First-principles data

InGaZnO4 in the amorphous phase, Ga atom (bonded to 4 O and 1 H; to 4 O without the defect; 1.71 Å from the defect) at interstitial H (charge -1; as H on metal; nearest metals Zn at 1.7 Å, Ga at 1.7 Å, Zn at 2.7 Å, Ga at 3.2 Å and Ga at 3.2 Å); LAK on r2SCAN geometries (remark: such values missed their lab check; a learned potential made the glass; usually not the lowest form at this charge); ⁷¹Ga quadrupolar coupling constant C_Q 18.1 MHz